Computed values

| compound | space group | system | theory | remark | result |
|---|---|---|---|---|---|
| CsCNS(1 0 0) surface | Pnma, no. 62 | d_slab = 4.1 Å | PBE | - | computed Eg 4.12 eV |
| cobalt triantimonide | Im-3, no. 204 | neutral Sb vacancy (V_{Sb}), 32-atom simulation cell | r²SCAN | - | net spin magnetic moment per cell 1 μB; largest local magnetic moment (spin contribution) 0.754 μB |
| In2Ga2SSe3 | P3m1, no. 156 | substitutional Sn impurity at the Ga site (Sn_{Ga}) (next to 1 Ga and 3 Se), on 1 of 8 sublattice sites | PBE+D3(BJ) | - | unit cell dimension a 3.881 angstrom; unit-cell edge length c 16.24 angstrom; mean dopant–neighbour distance over the 4 closest atoms 2.668 angstrom; change in average atomic volume 0.798 % |
| pyrite-type platinum dibismuthide(0 0 1) surface | - | d_slab = 13.7 Å | PBE | - | surface formation energy 0.49 J m-2 |
| Sr2HfSnO6 | I4/m, no. 87 | - | PBEsol | - | volume 13.3 Å³/atom |
| barium sulfide(11-20) surface | P63/mmc, no. 194 | d_slab = 8.7 Å | WC | doubtful: it includes the strain energy of another functional's geometry | surface formation energy 0.65 J m-2 |
| cubic silver oxide(1 1 1) surface | - | d_slab = 11.1 Å | LDA | doubtful: it includes the strain energy of another functional's geometry | surface formation energy 0.76 J m-2 |
| Zn2SSe | P3m1, no. 156 | neutral Zn vacancy (V_{Zn}) (next to 1 S and 3 Se), biaxially strained by -3% in the (0001) plane, cell of 36 atoms | PBE | doubtful | net spin magnetic moment per cell 0.249 μB; largest local magnetic moment (spin contribution) 0.039 μB |
| Cd2SeS | P-4m2, no. 115 | neutral S-on-Se antisite defect (S_{Se}) (site 1 of 2), 24-atom simulation cell | PBEsol | - | mean radial shift ⟨Δr⟩ of the defect's first neighbours (negative if inward) -0.084 angstrom; greatest distance moved by any host atom 0.090 angstrom |
| hexagonal cadmium sulfide(10-10) surface | - | d_slab = 10.9 Å | PBE+D3 | doubtful: it includes the strain energy of another functional's geometry | surface formation energy 0.50 J m-2 |
| HfPt2S6 | C2/m, no. 12 | - | PBE | - | effective mass of electrons 0.47 mₑ |
| ZrTiN2(11-20) surface | P-6m2, no. 187 | d_slab = 4.6 Å | PBEsol | - | DOS within ~0.2 eV of EF 0.677 states/eV per atom |
| SnSi3 | R3, no. 146 | substitutional As impurity at the Sn site (As_{Sn}) (site 3 of 3), on 1 of 6 sublattice sites | AM05 | doubtful: it includes the strain energy of another functional's geometry | energy of substitution 0.13 eV |
| MgHg4S5 | R3m, no. 160 | - | PBE | - | enthalpy of formation -0.38 eV atom⁻¹ |
| Sn2Ge3Si3 | R3m, no. 160 | substitutional Ga impurity at the Ge site (Ga_{Ge}) (next to 1 Si and 3 Sn), doped with 8.33% gallium | LDA | - | DOS within ~0.4 eV of EF 0.096 states/eV per atom |
| HfTi7Si8 | Pm, no. 6 | neutral H in an interstitial position (H_{i}), 32-atom supercell, elemental reference states | PBE | - | E_f 0.21 eV |
| TiTaAlC | P63mc | (11-20) surface, 6.1 Å film | PBE | - | work function Φ 3.48 eV |
| MnO2 | P42nm | - | PBE | - | unit cell dimension a 4.439 angstrom; unit-cell edge length c 2.869 angstrom |
| alpha-ZrNI | Pmmn | sheet, 2 layers | r2SCAN+rVV10 | - | electron affinity (EA) 4.44 eV |
| Sc4Ti3O12 | R-3 | - | LDA | doubtful: it includes the strain energy of another functional's geometry | enthalpy of formation -3.62 eV atom⁻¹ |
| ZrTiNbN3(0 1 0) surface | Imm2, no. 44 | d_slab = 6.6 Å | r²SCAN | - | DOS within ~0.2 eV of EF 0.359 states/eV per atom |
| Hg2Zn4Se5Te | P3m1, no. 156 | substitutional Tl impurity at the Hg site (Tl_{Hg}) (next to 4 Se), doped with 16.7% thallium | r²SCAN | - | unit cell dimension a 4.150 angstrom; unit-cell edge length c 20.98 angstrom; mean dopant–neighbour distance over the 4 closest atoms 2.811 angstrom; change in average atomic volume 0.985 % |
| Mo2S3Se | P21/m, no. 11 | nanosheet, 3L | rev-vdW-DF2 | - | ⟨dNN⟩ 2.428 angstrom; out-of-plane distance between the outermost atoms 15.89 angstrom; average interlayer distance d 6.299 angstrom |
| ε-iron monosilicide(0 0 1) surface | - | d_slab = 4.4 Å | SCAN | doubtful: it includes the strain energy of another functional's geometry | surface formation energy 2.81 J m-2 |
| Al2CS(11-20) surface | R3m, no. 160 | d_slab = 6.9 Å | PBE+D2 | doubtful: it includes the strain energy of another functional's geometry | surface formation energy 1.43 J m-2 |
| In8Te3Se3S2 | P3m1, no. 156 | substitutional Si impurity at the In site (Si_{In}) (site 4 of 8), doped with 12.5% silicon | PBE+D3(BJ) | - | unit cell dimension a 4.092 angstrom; unit-cell edge length c 33.03 angstrom; mean dopant–neighbour distance over the 4 closest atoms 2.518 angstrom; change in average atomic volume -1.791 % |
| YScInN3(1 1 0) surface | I4mm, no. 107 | d_slab = 4.7 Å | r²SCAN | - | ⟨dNN⟩ 2.227 angstrom; extent of the slab's atomic coordinates along the surface normal 2.458 angstrom; minimum nearest-neighbour distance 2.098 angstrom |
| Ti2S3Se | Cm, no. 8 | nanosheet, 3L | r²SCAN | doubtful | electron affinity (EA) 5.88 eV |
| HfNbO4 | P-4m2, no. 115 | - | PBEsol | doubtful | DOS within ~0.4 eV of EF 0.517 states/eV per atom |
| YGa2(11-20) surface | P6/mmm, no. 191 | d_slab = 10.6 Å | optB88-vdW | - | DOS within ~0.2 eV of EF 0.676 states/eV per atom |
| yttrium nitride | - | (001)-oriented film, thickness ≈ 15 Å, Ti substituted for the outermost Y | PBEsol | - | DOS within ~0.2 eV of EF 0.311 states/eV per atom |
| SiO2 | Ima2 | N substituting for O (site 3 of 3), 12.5% N | PBEsol | - | net spin magnetic moment per cell 1 μB; largest local magnetic moment (spin contribution) 0.527 μB |